CH3C(C)C(CH3)CHO(a) → CH3C(C)C(CH3)CO(a) + H(a) on the Ru(10-15) facet was studied in r²SCAN+rVV10//rev-vdW-DF2 (remark: the same calculation in rev-vdW-DF2 missed its lab check), where its intrinsic activation energy of the surface step, from the adsorbed reactant equals 0.59 eV. Within RPBE//rev-vdW-DF2, CH2OH* → CHOH* + H* on the Mo/N-terminated β-Mo2N(001) surface (remark: the program warned about an electronic state) is found to have an intrinsic activation energy of the surface step, from the adsorbed reactant of 0.87 eV. surface decomposition of SiBrCl* to SiBr* + Cl* on the Si termination of Mo3Si(110) was studied in RPBE//rev-vdW-DF2, where its intrinsic activation energy of the surface step, from the adsorbed reactant equals 0.48 eV. the reaction SiF3I* → SiF3* + I* on Si-terminated NiSi2(111) was studied in optB88-vdW//rev-vdW-DF2 (remark: the same calculation in rev-vdW-DF2 missed its lab check), where its intrinsic activation energy of the surface step, from the adsorbed reactant equals 0.35 eV and its apparent activation energy relative to the gas-phase reactant equals -0.09 eV. Within r²SCAN+rVV10//rev-vdW-DF2, the reaction HCHO* → HCO* + H* on Rh(111) (remark: the same calculation in rev-vdW-DF2 missed its lab check; the slab's lower magnetic state isn't used) is found to have an intrinsic activation energy of the surface step, from the adsorbed reactant of 0.11 eV and an apparent activation energy relative to the gas-phase reactant of -1.29 eV. Within r²SCAN+rVV10//rev-vdW-DF2, the reaction SiBr2N(CH3)2* → SiBrN(CH3)2* + Br* on Si-terminated C54-TiSi2(111) (remark: the same calculation in rev-vdW-DF2 missed its lab check) is found to have an intrinsic activation energy of the surface step, from the adsorbed reactant of 0.59 eV. Within optB88-vdW//rev-vdW-DF2, the RhSi(011) surface reaction SiI3OC(CH3)(CHC(CH3)(O)) → SiI2OC(CH3)(CHC(CH3)(O)) + I (all species adsorbed, Si termination, MnP prototype, axes b < a < c) (remark: the same calculation in rev-vdW-DF2 missed its lab check; a lower, chelated state may have been missed) is found to have an intrinsic activation energy of the surface step, from the adsorbed reactant of 0.26 eV. surface decomposition of AlH3I* to AlH3* + I* on the Al termination of Al3Ta(110) was studied in RPBE//rev-vdW-DF2, where its intrinsic activation energy of the surface step, from the adsorbed reactant equals 0.14 eV. CH3NCH2O(a) → CH3NCH2(a) + O(a) on the Cu(111) facet was studied in RPBE//rev-vdW-DF2, where its intrinsic activation energy of the surface step, from the adsorbed reactant equals 0.61 eV. the reaction CHCHC(O)CHCHCCH* → CHCHC(O)CHCHC* + CH* on Mo(110) was studied in rev-vdW-DF2 (remark: this method missed its lab check), where its intrinsic activation energy of the surface step, from the adsorbed reactant equals 0.70 eV. Within optB88-vdW//rev-vdW-DF2, the reaction Al(C2H5)2F* → Al(C2H5)2* + F* on Al-terminated γ-TiAl(110) (remark: the same calculation in rev-vdW-DF2 missed its lab check; a reactant or product has no intact minimum) is found to have an intrinsic activation energy of the surface step, from the adsorbed reactant of 0.52 eV and an apparent activation energy relative to the gas-phase reactant of -1.09 eV. Within RPBE//rev-vdW-DF2, the reaction Ti(CH3CH(CH3)O)4(NH)* → Ti(CH3CH(CH3)OH)(CH3CH(CH3)O)3N* on N/Ti-terminated TiN(100) is found to have an intrinsic activation energy of the surface step, from the adsorbed reactant of 1.29 eV. Within RPBE//rev-vdW-DF2, surface decomposition of SiI4* to SiI3* + I* on the Si termination of TaSi2(10-12) (remark: it probably has a faster way to split; the reactant is unbound in this method, so this means little) is found to have an intrinsic activation energy of the surface step, from the adsorbed reactant of 0.07 eV. Within r²SCAN+rVV10//rev-vdW-DF2, the reaction SiI3CH2CHCH2* → CH2CHCH2* + SiI3* on Ni-terminated δ-Ni2Si(100) (axes b < a < c) (remark: the same calculation in rev-vdW-DF2 missed its lab check; only an estimate, as no saddle converged) is found to have an intrinsic activation energy of the surface step, from the adsorbed reactant of 0.47 eV and an apparent activation energy relative to the gas-phase reactant of -2.22 eV. the surface reaction CH2CHCHCCH2* → CH2CCHCCH2* + H* on the Si-terminated PtSi(011) surface (axes b < a < c) was studied in r²SCAN+rVV10//rev-vdW-DF2 (remark: the same calculation in rev-vdW-DF2 missed its lab check), where its intrinsic activation energy of the surface step, from the adsorbed reactant equals 1.88 eV and its apparent activation energy relative to the gas-phase reactant equals -1.48 eV. Within optB88-vdW//rev-vdW-DF2, the surface reaction P2_ads → 2 P_ads at the Ni/Si-terminated (111) surface of NiSi (remark: the same calculation in rev-vdW-DF2 missed its lab check) is found to have an intrinsic activation energy of the surface step, from the adsorbed reactant of 0.43 eV. Within r²SCAN+rVV10//rev-vdW-DF2, breakdown of Hf(NH)Br2 already adsorbed on Hf/N-terminated HfN(100) into HfBr2* and NH* (remark: the same calculation in rev-vdW-DF2 missed its lab check; the program warned about an electronic state) is found to have an intrinsic activation energy of the surface step, from the adsorbed reactant of 2.11 eV. the reaction Al(N(CH3)2)2(Me-amd)* → Al(N(CH3)2)2* + Me-amd* on Al/Sc-terminated Al3Sc(111) (Me-amd: N,N'-dimethylacetamidinate) was studied in rev-vdW-DF2 (remark: this method missed its lab check), where its intrinsic activation energy of the surface step, from the adsorbed reactant equals 0.34 eV and its apparent activation energy relative to the gas-phase reactant equals -1.49 eV. decomposition of surface-bound RuCl(CO) to RuCl* and CO* on Ru/Si-terminated CsCl-type RuSi (110) was studied in RPBE//rev-vdW-DF2, where its intrinsic activation energy of the surface step, from the adsorbed reactant equals 0.98 eV. Within r²SCAN+rVV10//rev-vdW-DF2, surface decomposition of SiCl3N(CH3)2* to SiCl2N(CH3)2* + Cl* on the Si termination of tetragonal-phase WSi2(112) (remark: the same calculation in rev-vdW-DF2 missed its lab check) is found to have an intrinsic activation energy of the surface step, from the adsorbed reactant of 0.70 eV and an apparent activation energy relative to the gas-phase reactant of -0.37 eV. the reaction Al(dmap)Cl2* → AlCl2* + dmap* on Al-terminated θ-CuAl2(001) (dmap: 1-dimethylamino-2-propoxide) was studied in RPBE//rev-vdW-DF2, where its intrinsic activation energy of the surface step, from the adsorbed reactant equals 1.45 eV and its apparent activation energy relative to the gas-phase reactant equals 0.98 eV. the reaction CHNH2* → CHNH* + H* on Si-terminated IrSi(011) (axes b < a < c) was studied in r²SCAN+rVV10//rev-vdW-DF2 (remark: the same calculation in rev-vdW-DF2 missed its lab check), where its intrinsic activation energy of the surface step, from the adsorbed reactant equals 0.78 eV. Within RPBE//rev-vdW-DF2, the reaction Ta(N(CH3)2)3(NH2)* → Ta(HN(CH3)2)(N(CH3)2)2(NH)* on N-terminated ε-TaN(10-11) is found to have an intrinsic activation energy of the surface step, from the adsorbed reactant of 1.59 eV. Within optB88-vdW//rev-vdW-DF2, surface decomposition of CH2OH* to HCHO* + H* on the Si termination of NbSi2(10-12) (remark: the same calculation in rev-vdW-DF2 missed its lab check) is found to have an intrinsic activation energy of the surface step, from the adsorbed reactant of 0.79 eV.